Computed values

Within ωB97M-V/C-PCM//B3LYP-D4, Si-H bond breaking of SiH₂(CH₃)-H, modeling H-rich SiC or SiCO, by OH⁻ in aqueous medium (associative alternative to the lowest reaction path identified, at 1 M etchant with 3 more explicit waters) (remark: this method missed its lab check) is found to have an overall free-energy barrier ΔG‡ (25 °C, largest climb from the reactants or any earlier minimum) of 77.3 kJ/mol. the aqueous SiF₃-OSiH₃ + F⁻ reaction (Si–O cleavage, SiO₂ cluster model) (associative attack at 1 molar etchant, with 6 more water molecules included explicitly) was studied in r2SCAN-D4/SMD//B3LYP-D4 (remark: this method missed its lab check), where its overall free-energy barrier ΔG‡ (25 °C, largest climb from the reactants or any earlier minimum) equals 30.1 kJ/mol and its log10 of the Eyring rate constant per bond (s⁻¹) at 25 °C and 1 M etchant equals 7.5. the aqueous cleavage of the Si-O bond of Si(OH)3-OC2H5 (a cluster model of deposited SiO2) by HF (3 further explicit waters, etchant at 1 mol/L, associative path) was studied in r2SCAN-D4/SMD//B3LYP-D4 (remark: this method missed its lab check), where its overall free-energy barrier ΔG‡ (25 °C, largest climb from the reactants or any earlier minimum) equals 58.4 kJ/mol and its log10 of the Eyring rate constant per bond (s⁻¹) at 25 °C and 1 M etchant equals 2.6. Within r2SCAN-D4/SMD//B3LYP-D4, the aqueous cleavage of the Si-C bond of Si(OH)2F-CH2SiH3 (a cluster model of SiC or SiCO) by two HF (3 further explicit waters, etchant at 1 mol/L, its parts already together, an alternative to the lowest path found, associative path) (remark: this method missed its lab check) is found to have an overall free-energy barrier ΔG‡ (25 °C, largest climb from the reactants or any earlier minimum) of 134.3 kJ/mol. NH₃-mediated Si–Ge bond hydrolysis in Si(GeH₃)₃–GeH₃ (SiGe cluster model) in water (associative attack at 1 molar etchant, with 3 more water molecules included explicitly) was studied in ωB97M-V/C-PCM//B3LYP-D4 (remark: this method missed its lab check; ωB97M-V's barriers for Ge and SiGe are far above those from measured etch rates), where its overall free-energy barrier ΔG‡ (25 °C, largest climb from the reactants or any earlier minimum) equals 89.9 kJ/mol and its log10 of the Eyring rate constant per bond (s⁻¹) at 25 °C and 1 M etchant equals -3.0. H₂SO₅-induced Si–C bond oxidation in aqueous medium for a cluster mimicking low-k SiOC:H (Si(OSiH₃)₂(OH)-CH₃) (1 mol dm⁻³ preassociated etchant, 3 further water molecules treated explicitly, oxidation in more than one elementary step) was studied in ωB97M-V/SMD//B3LYP-D4 (remark: this method missed its lab check; B3LYP-D4 and ωB97M-V disagree, so the saddle may be misplaced; probably too high, as this functional overestimates saddles with a long O-O bond), where its overall free-energy barrier ΔG‡ (25 °C, largest climb from the reactants or any earlier minimum) equals 173.6 kJ/mol and its log10 of the per-bond transition state theory rate in s⁻¹ at 25 °C with 1 M preformed etchant complex equals -17.6. the aqueous cleavage of the Zn-O bond of Zn(OH)(H2O)2-OIn(OH)2(H2O) (a cluster model of an oxide of In, Ga, Zn or Sn, such as IGZO or ITO) by HF with H3O⁺ (3 additional explicit water molecules, 1 M preassociated etchant, incoming ligand binds to the metal first) was studied in LC-ωPBE-D3(BJ)/SMD//B3LYP-D4 (remark: this method missed its lab check; the metal has fewer neighbors than in many solids, so may react far more easily than its film; the metal may hold too few waters; ωB97M-V's barriers on metals are below measured ones; forms with a further bridge, which can be much lower, were left out), where its overall free-energy barrier ΔG‡ (25 °C, largest climb from the reactants or any earlier minimum) equals 31.7 kJ/mol and its log10 of the per-bond transition state theory rate in s⁻¹ at 25 °C with 1 M preformed etchant complex equals 7.2. Within ωB97M-V/SMD//B3LYP-D4, Si–Si bond rupture in aqueous medium with HF as the etching species (silicon represented by the cluster SiH₂(SiH₃)–SiH₃) (associative attack at 1 molar etchant, with 6 more water molecules included explicitly) (remark: this method missed its lab check) is found to have an overall free-energy barrier ΔG‡ (25 °C, largest climb from the reactants or any earlier minimum) of 104.3 kJ/mol, a log10 of the Eyring rate constant per bond (s⁻¹) at 25 °C and 1 M etchant of -5.5 and a base-10 logarithm of the second-order rate constant per bond in L/(mol·s) from the Eyring equation at 25 °C and infinite dilution of -5.5. aq. H₂O₂ oxidation of In(OH)₂(H₂O)-AsH₂ (In-As bond, InAs cluster model) (2 additional explicit water molecules, 1 M etchant, stepwise oxidation) was studied in r2SCAN-D4/SMD//B3LYP-D4 (remark: this method missed its lab check; the metal has fewer neighbors than in many solids, so may react far more easily than its film; the metal may hold too few waters; ωB97M-V's barriers on metals are below measured ones), where its overall free-energy barrier ΔG‡ (25 °C, largest climb from the reactants or any earlier minimum) equals 73.4 kJ/mol and its log10 of the Eyring rate constant per bond (s⁻¹) at 25 °C and 1 M etchant equals -0.1. the aqueous cleavage of the Si-C bond of SiF₃-C₂H₅ (a cluster model of a low-k film, as made or after a plasma) by acid hydrolysis with H₃O⁺ (associative attack at 1 molar etchant, with 3 more water molecules included explicitly) was studied in LC-ωPBE-D3(BJ)/SMD//B3LYP-D4 (remark: this method missed its lab check; probably too high, as the hydronium must stay beside the bond), where its overall free-energy barrier ΔG‡ (25 °C, largest climb from the reactants or any earlier minimum) equals 179.7 kJ/mol and its log10 of the Eyring rate constant per bond (s⁻¹) at 25 °C and 1 M etchant equals -18.7. aq. H₂SO₅ oxidation of Ge(SiH₃)₂(OH)-SiH₃ (Ge-Si bond, SiGe cluster model) (3 more explicit waters, c(etchant) = 1 mol/L, etchant preassembled, oxidation in one step) was studied in LC-ωPBE-D3(BJ)/SMD//B3LYP-D4 (remark: this method missed its lab check; ωB97M-V's barriers for Ge and SiGe are far above those from measured etch rates), where its overall free-energy barrier ΔG‡ (25 °C, largest climb from the reactants or any earlier minimum) equals 93.5 kJ/mol and its log10 of the per-bond transition state theory rate in s⁻¹ at 25 °C with 1 M preformed etchant complex equals -3.6. Within ωB97M-V/SMD//B3LYP-D4, the aqueous cleavage of the Si-Ge bond of SiH2(GeH3)-GeH3 (a cluster model of SiGe) by OH⁻ (no further explicit waters, etchant at 1 mol/L, associative path) (remark: this method missed its lab check; with so few waters the barrier may be far off; ωB97M-V's barriers for Ge and SiGe are far above those from measured etch rates) is found to have an overall free-energy barrier ΔG‡ (25 °C, largest climb from the reactants or any earlier minimum) of 27.4 kJ/mol, a log10 of the Eyring rate constant per bond (s⁻¹) at 25 °C and 1 M etchant of 8.0 and a base-10 logarithm of the second-order rate constant per bond in L/(mol·s) from the Eyring equation at 25 °C and infinite dilution of 8.0.